Computed values

harmonic transition-state theory on r2SCAN+rVV10//rev-vdW-DF2 gives Hacac* → acac* + H* on the Ru(0001) surface (Hacac: acetylacetone (enol), acac: acetylacetonate) (remark: the same calculation in rev-vdW-DF2 missed its lab check on barriers) a lg(k_fwd/s⁻¹) at 200 °C of 7.5, a lg(k_fwd/s⁻¹) at 300 °C of 8.6, a lg(k_fwd/s⁻¹) at 400 °C of 9.3, a 300 °C reverse rate constant per site at unit coverages, log10(k/s⁻¹) of 1.9 and a log10 of the probability of reaction per surface impingement from the gas at 300 °C of 0.0. LAK + defect scattering theory predicts that Ge on Ti's site in TiSi2 (Cmcm) (remark: not checked against measurements) has a Tr(Δρ0)/(3c) (c → 0) of 54.8 μΩ cm per at.%. optB88-vdW//rev-vdW-DF2 gives the reaction CH3C(CH2)O* → CH3CCH2* + O* on Mo(110) (remark: the same calculation in rev-vdW-DF2 missed its lab check) a transition-state energy relative to the adsorbed reactant of 0.64 eV. r2SCAN on HSE06 geometries gives a complex of a N substitutional on O and a H interstitial defect in m-hafnium oxide (charge +1, spin 1/2, on the O site with 3 Hf at a mean 2.08 Å, about C1 symmetry, nucleus: N with 1 H at 1.03 Å and 3 Hf at 2.17 to 2.50 Å, part of the defect and with the most spin) (remark: this charge is never the stable one) a local spin population from Voronoi analysis of 0.688 electrons. HISS gives a near-interface N dangling bond with two N-Si back bonds in a nitrided-SiO2/Si(001) stack (1.9 Å into the amorphous SiO2 from interface 2, total charge -1, reaction: N-H + H in a bond of the channel → bare N + H2) (remark: one path at one site in one model; the bonds that change differ from those named; not checked against measurements) an energy of the initial state relative to the neutral dangling bond alone, H2 in the gas and an electron at the conduction edge of Si of -1.54 eV, an energy of the transition state relative to the neutral dangling bond alone, H2 in the gas and an electron at the conduction edge of Si of -0.21 eV and an energy of the final state relative to the neutral dangling bond alone, H2 in the gas and an electron at the conduction edge of Si of -0.43 eV. ωB97M-V/SMD//B3LYP-D4 gives the Si(OH)2F-OSiH3 cluster model of SiO2 at the second transition state of Si–O cleavage by F⁻(aq) (3 further explicit waters, etchant at 1 mol/L, associative path; at this point: Si-O breaks) a Si-O WBO (bond to leaving group) of 0.13, a charge of the central Si in Knizia's intrinsic atomic orbital scheme of 2.01 e and a partial charge on the leaving oxygen from intrinsic atomic orbital analysis of -1.04 e. transition-state theory on RPBE with r2SCAN+rVV10's prefactor gives a stepped Cu(100) surface with a single Mo adatom at a close-packed step (remark: the same calculation in r2SCAN+rVV10 missed its lab check on barriers; the adatom is metastable, as it's lower once it enters or rearranges the surface; the prefactor is assumed, and may be tenfold off) a step-edge exchange rate per path for adatom descent at 25 °C of 370000 s⁻¹, a step-edge exchange rate per path for adatom descent at 100 °C of 8.7e+06 s⁻¹, a step-edge exchange rate per path for adatom descent at 250 °C of 3.3e+08 s⁻¹ and a step-edge exchange rate per path for adatom descent at 400 °C of 2.4e+09 s⁻¹. r2SCAN + dilute-defect thermodynamics gives antisite Sc on the Al sublattice in ScAl (Pm-3m) (remark: not checked against measurements; it's magnetic in only some functionals) a low-T effective defect formation energy, E_f^eff, for the on-stoichiometry crystal of 0.69 eV. r²SCAN gives an O atom (bonded to 2 In, 1 Ga and 1 Zn; 3.69 Å from the defect) at an O vacancy (charge +2; the missing O was bonded to 1 In, 1 Ga and 2 Zn; nearest metals Ga at 2.4 Å, In at 2.5 Å, Zn at 2.5 Å, Zn at 2.8 Å and Ga at 3.2 Å) in amorphous InGaZnO4 of low density (5.53 g/cm³) (remark: such values missed their lab check; a learned potential made the glass) a nuclear quadrupole coupling constant C_Q of ¹⁷O of -2.29 MHz and a η (EFG) of 0.81. r²SCAN gives an N dangling bond (backed by three Al) near the interface of Al2O3 on Al0.25Ga0.75N(0001) (1.1 Å into the Al0.25Ga0.75N from interface 2, the N face, (000-1), of Al0.25Ga0.75N against Al2O3, total charge +1, reaction: among the atoms of N-H + H on an anion, a step that breaks N-H, Al-O and O-H and forms N-H and O-H) (remark: one path at one site in one model; not checked against measurements) an EFS − EIS of 0.93 eV. r2SCAN-D4//ωB97X-D3(BJ) gives the dissociative attachment process e + TiHCl3 → H⁻ + TiCl3 in the gas phase (remark: not checked against measurements) a 0 K thermochemical threshold energy of 1.59 eV. rev-vdW-DF2//r2SCAN+rVV10 gives SiMe3(NHSiMe3) adsorbed on bare α-MoO3(010) (not dissociated, surface concentration 0.77E14 cm-2) (remark: not checked against measurements; the gap nearly closes, so it's sensitive to the cell and method) a ΔE_ads (negative means binding) of -0.49 eV. LAK gives CaCu2P2 (I4/mmm) (after r2SCAN structural relaxation) an average carrier speed at the Fermi level of 4.82 ×10⁵ m/s. B2GP-PLYP-D3(BJ)//ωB97X-D3(BJ) predicts that the EI fragmentation of gaseous Al(NH2) to Al⁺ (Al(NH2) + e⁻ → Al⁺ + NH2 + 2e⁻) (remark: not checked against measurements) has a 0 K thermochemical threshold energy of 10.21 eV. CCSD(T)-corrected RPA+rSE//r2SCAN+rVV10 gives HfCl4/a-SiO2 with 4.1 surface OH groups per nm² (not dissociated, surface concentration 0.69E14 cm-2) (remark: not checked against measurements; distant slab atoms move, so it may depend on the cell's size; one small patch, and a learned potential made the glass; the surface is metastable, as it has a lower form) a ΔE_ads (negative means binding) of -1.26 eV. HSE06 (partly with r2SCAN force constants) + T-matrix and Boltzmann transport gives a F substitutional on As in zinc blende gallium arsenide (charge state 0, off-center F resembling a vacancy-interstitial pair, defect density 1e20 cm⁻³) (remark: the same calculation in r2SCAN missed its lab check) a κ_lat at room temperature with the defects modeled as pure mass disorder of 39.9 W/m-K and a κL (300 K, defect IFC perturbation only) of 19.2 W/m-K.